At the r2SCAN level, an In atom (bonded to 5 O at 2.12 to 2.17 Å) in a-InGaZnO$_{4}$ obtained at a quenching rate of 270 K ps⁻¹ (melt-quench model no. 2, without defects) (remark: such values missed their lab check, which had only other elements; a learned potential made the glass) shows a ¹¹⁵In C_Q of 221 MHz and an asymmetry η$_{Q}$ of the quadrupole coupling tensor of 0.67.